DFT results

## Y3Rh3Zn [Cmcm]
r2SCAN results
atomic volume: 20.3 Å^3/atom